{"formula": "the product complex of the gas-phase protolysis TaH3Cp2 + N2H4 → TaH3(NH2NH)Cp + CpH", "case": "singlet", "xc": "ωB97X-D3(BJ)", "entropy change from the isolated reactants at 298 K and 1 bar [J/(mol K)]": -119.9, "Hirshfeld group charge Q of the atoms originating from the first reactant [e]": -0.09}
{"formula": "precursor complex in the gas-phase ligand metathesis of Ga(C₂H₅)₃ with SiH₃N(CH₃)₂ yielding Ga(N(CH₃)₂)(C₂H₅)₂ and SiH₃CH₂CH₃", "case": "spin-zero state", "xc": "ωB97X-D3(BJ)", "entropy change from the isolated reactants at 298 K and 1 bar [J/(mol K)]": -201.2, "Hirshfeld group charge Q of the atoms originating from the first reactant [e]": -0.25}
{"formula": "the reactant complex of the gas-phase oxidative addition NiCl2 + SiH2Cl2 → NiH(SiHCl2)Cl2", "case": "triplet", "xc": "ωB97X-D3(BJ)", "entropy change from the isolated reactants at 298 K and 1 bar [J/(mol K)]": -133.6, "d(Ni–Cl) of the additional bond between the reactants [Å]": 2.39, "MBO(Ni–Cl) for the additional bond between reactants 1 and 2": 0.41, "Hirshfeld group charge Q of the atoms originating from the first reactant [e]": -0.16, "total spin population on the atoms of the first reactant": 1.94}
{"formula": "reactant complex of the gas-phase ligand exchange NiCp(NO) + AlH3 → NiH(NO) + AlH2Cp", "case": "spin-zero state", "xc": "ωB97X-D3(BJ)", "remark": "spin-contaminated", "entropy change from the isolated reactants at 298 K and 1 bar [J/(mol K)]": -124.9, "d(Ni–Al) of the additional bond between the reactants [Å]": 2.85, "MBO(Ni–Al) for the additional bond between reactants 1 and 2": 0.13, "Hirshfeld group charge Q of the atoms originating from the first reactant [e]": 0.21, "first-reactant net spin population, absolute value": 0.03}
{"formula": "prereaction complex for gas-phase formation of Hf(CH₃S)Cl₃ and HCl from HfCl₄ and CH₃SH by protonolysis", "case": "spin-zero state", "xc": "ωB97X-D3(BJ)", "entropy change from the isolated reactants at 298 K and 1 bar [J/(mol K)]": -144.4, "Hirshfeld group charge Q of the atoms originating from the first reactant [e]": -0.24}
{"formula": "an intermediate of the gas-phase ligand exchange Pt(CH3)2(cod) + SiH2I2 → Pt(CH3)(cod)I + SiH2ICH3", "case": "singlet, whose only reacting bonds are the old Pt-C and the new Pt-I; cod: 1,5-cyclooctadiene", "xc": "ωB97X-D3(BJ)", "entropy change from the isolated reactants at 298 K and 1 bar [J/(mol K)]": -192.1, "d(Pt–Si) of the additional bond between the reactants [Å]": 2.30, "MBO(Pt–Si) for the additional bond between reactants 1 and 2": 0.85, "d(C–I) of the additional bond between the reactants [Å]": 4.76, "MBO(C–I) for the additional bond between reactants 1 and 2": 0.12, "Hirshfeld group charge Q of the atoms originating from the first reactant [e]": 0.35}
{"formula": "the reactant complex of the gas-phase abstraction Al(C2H5)3 + CF3 → Al(CH3CH)(C2H5)2 + CHF3", "case": "doublet", "xc": "ωB97X-D3(BJ)", "entropy change from the isolated reactants at 298 K and 1 bar [J/(mol K)]": -152.3, "d(Al–C) of the additional bond between the reactants [Å]": 2.04, "MBO(Al–C) for the additional bond between reactants 1 and 2": 0.84, "Hirshfeld group charge Q of the atoms originating from the first reactant [e]": 0.29, "total spin population on the atoms of the first reactant": 0.98}
{"formula": "an intermediate of the gas-phase ligand exchange Ru(MeCp)2 + AlCl3 → Ru(MeCp)Cl + Al(MeCp)Cl2", "case": "singlet, with both the old and the new bonds", "xc": "ωB97X-D3(BJ)", "entropy change from the isolated reactants at 298 K and 1 bar [J/(mol K)]": -151.6, "Hirshfeld group charge Q of the atoms originating from the first reactant [e]": 0.27}
{"formula": "oxidative-addition intermediate in the homogeneous gas reaction between RhH(PF₃)₃ and H₂ that produces RhH₃(PF₃)₃", "case": "S = 0, new bonds formed and old bonds not yet broken", "xc": "ωB97X-D3(BJ)", "entropy change from the isolated reactants at 298 K and 1 bar [J/(mol K)]": -119.4, "Hirshfeld group charge Q of the atoms originating from the first reactant [e]": -0.02}
{"formula": "the reactant complex of the gas-phase protolysis Ga(CH3)F2 + HF → GaF3 + CH4", "case": "singlet", "xc": "ωB97X-D3(BJ)", "entropy change from the isolated reactants at 298 K and 1 bar [J/(mol K)]": -122.7, "Hirshfeld group charge Q of the atoms originating from the first reactant [e]": -0.07}
{"formula": "the reactant complex of the gas-phase oxygen transfer NbCp(CO)3 + N2O → NbOCp(CO)3 + N2", "case": "singlet", "xc": "ωB97X-D3(BJ)", "entropy change from the isolated reactants at 298 K and 1 bar [J/(mol K)]": -159.2, "d(Nb–N) of the additional bond between the reactants [Å]": 2.17, "MBO(Nb–N) for the additional bond between reactants 1 and 2": 0.86, "Hirshfeld group charge Q of the atoms originating from the first reactant [e]": 0.68}
{"formula": "post-reaction complex for the gas-phase ligand metathesis Rh(C₂H₅)₂Cl + Zn(C₂H₅)₂ → Rh(C₂H₅)₃ + Zn(C₂H₅)Cl", "case": "spin-zero state", "xc": "ωB97X-D3(BJ)", "entropy change from the isolated reactants at 298 K and 1 bar [J/(mol K)]": -214.8, "d(Rh–Zn) of the additional bond between the reactants [Å]": 2.50, "MBO(Rh–Zn) for the additional bond between reactants 1 and 2": 0.22, "d(Rh–C) of the additional bond between the reactants [Å]": 2.37, "MBO(Rh–C) for the additional bond between reactants 1 and 2": 0.21, "d(Rh–H) of the additional bond between the reactants [Å]": 1.94}
{"formula": "reactant complex of the gas-phase silylation Hf(N(CH3)2)3Cp + SiH4 → Hf(N(CH3)2)2(SiH3)Cp + HN(CH3)2", "case": "spin-zero state", "xc": "ωB97X-D3(BJ)", "entropy change from the isolated reactants at 298 K and 1 bar [J/(mol K)]": -110.9, "Hirshfeld group charge Q of the atoms originating from the first reactant [e]": 0.01}
{"formula": "the product complex of the gas-phase ligand exchange Nb(CH3)2Cl3 + Al(CH3)3 → Nb(CH3)3Cl2 + Al(CH3)2Cl", "case": "singlet", "xc": "ωB97X-D3(BJ)", "entropy change from the isolated reactants at 298 K and 1 bar [J/(mol K)]": -192.0, "d(Cl–Al) of the additional bond between the reactants [Å]": 2.30, "MBO(Cl–Al) for the additional bond between reactants 1 and 2": 0.58, "Hirshfeld group charge Q of the atoms originating from the first reactant [e]": 0.09}
{"formula": "post-reaction complex for the gas-phase ligand metathesis MoBr₄ + SiH₂I₂ → MoBr₃I + SiH₂BrI", "case": "triplet multiplicity", "xc": "ωB97X-D3(BJ)", "entropy change from the isolated reactants at 298 K and 1 bar [J/(mol K)]": -158.7, "Hirshfeld group charge Q of the atoms originating from the first reactant [e]": -0.05, "total spin population on the atoms of the first reactant": 1.93}
{"formula": "reactant complex of the gas-phase reaction Ru(C2H5)Cp(CO)2 + Si(OH)2(OSiH3)2 → Ru(OSi(OH)(OSiH3)2)Cp(CO)2 + C2H6", "case": "singlet; second reactant: a molecular model of a geminal silanol; surface modeled: silica", "xc": "ωB97X-D3(BJ)", "entropy change from the isolated reactants at 298 K and 1 bar [J/(mol K)]": -196.0, "Hirshfeld group charge Q of the atoms originating from the first reactant [e]": 0.09}
{"formula": "product-complex minimum on the gas-phase potential energy surface for the protolysis WOF₄ + HBr → WOBrF₃ + HF", "case": "spin-zero state", "xc": "ωB97X-D3(BJ)", "entropy change from the isolated reactants at 298 K and 1 bar [J/(mol K)]": -119.8, "Hirshfeld group charge Q of the atoms originating from the first reactant [e]": -0.09}
{"formula": "post-reaction complex for the gas-phase ligand metathesis InH(CH₃)₂ + BH₃ → InH₂(CH₃) + BH₂CH₃", "case": "spin-zero state", "xc": "ωB97X-D3(BJ)", "entropy change from the isolated reactants at 298 K and 1 bar [J/(mol K)]": -153.9, "d(In–B) of the additional bond between the reactants [Å]": 2.41, "MBO(In–B) for the additional bond between reactants 1 and 2": 0.32, "d(In–H) of the additional bond between the reactants [Å]": 1.96, "MBO(In–H) for the additional bond between reactants 1 and 2": 0.34, "Hirshfeld group charge Q of the atoms originating from the first reactant [e]": 0.23}
{"formula": "product complex of the gas-phase abstraction Sc(N(CH3)2)3 + NH2 → Sc(CH3NCH2)(N(CH3)2)2 + NH3", "case": "multiplicity: doublet", "xc": "ωB97X-D3(BJ)", "entropy change from the isolated reactants at 298 K and 1 bar [J/(mol K)]": -120.5, "d(Sc–N) of the additional bond between the reactants [Å]": 2.34, "MBO(Sc–N) for the additional bond between reactants 1 and 2": 0.34, "Hirshfeld group charge Q of the atoms originating from the first reactant [e]": -0.10, "total spin population on the atoms of the first reactant": 0.98}
{"formula": "the reactant complex of the gas-phase protolysis Ti(CH3CH(CH3)O)4 + CH3OH → Ti(CH3CH(CH3)O)3(CH3O) + CH3CH(CH3)OH", "case": "singlet", "xc": "ωB97X-D3(BJ)", "entropy change from the isolated reactants at 298 K and 1 bar [J/(mol K)]": -166.7, "Hirshfeld group charge Q of the atoms originating from the first reactant [e]": -0.12}
{"formula": "intermediate of the gas-phase ligand exchange AlH(CH3CH(CH3)O)(CH3) + BH3 → AlH2(CH3CH(CH3)O) + BH2CH3", "case": "S = 0, new bonds formed and old bonds not yet broken", "xc": "ωB97X-D3(BJ)", "entropy change from the isolated reactants at 298 K and 1 bar [J/(mol K)]": -166.2, "d(Al–B) of the additional bond between the reactants [Å]": 2.16, "MBO(Al–B) for the additional bond between reactants 1 and 2": 0.39, "Hirshfeld group charge Q of the atoms originating from the first reactant [e]": 0.21}
{"formula": "reactant complex of the gas-phase ligand exchange Al(CH3)2Cl + Al(N(CH3)2)3 → Al(N(CH3)2)(CH3)2 + Al(N(CH3)2)2Cl", "case": "spin-zero state", "xc": "ωB97X-D3(BJ)", "entropy change from the isolated reactants at 298 K and 1 bar [J/(mol K)]": -204.1, "bond length d_Al–Al of the additional intermolecular bond between the reactants [Å]": 2.64, "MBO of the additional inter-reactant Al–Al bond": 0.17, "d(C–Al) of the additional bond between the reactants [Å]": 2.13, "MBO(C–Al) for the additional bond between reactants 1 and 2": 0.67, "Hirshfeld group charge Q of the atoms originating from the first reactant [e]": -0.05}
{"formula": "post-reaction complex for the gas-phase ligand metathesis SnCl₂ + Ga(CH₃)₃ → Sn(CH₃)Cl + Ga(CH₃)₂Cl", "case": "spin-zero state", "xc": "ωB97X-D3(BJ)", "entropy change from the isolated reactants at 298 K and 1 bar [J/(mol K)]": -170.9, "d(Cl–Ga) of the additional bond between the reactants [Å]": 2.37, "MBO(Cl–Ga) for the additional bond between reactants 1 and 2": 0.52, "Hirshfeld group charge Q of the atoms originating from the first reactant [e]": 0.01}
{"formula": "reactant complex of the gas-phase oxidative addition Rh(C2H4)(acac) + N2H4 → Rh(C2H4)(acac)(NH2)2", "case": "singlet; acac: acetylacetonate", "xc": "ωB97X-D3(BJ)", "entropy change from the isolated reactants at 298 K and 1 bar [J/(mol K)]": -169.3, "Hirshfeld group charge Q of the atoms originating from the first reactant [e]": -0.21}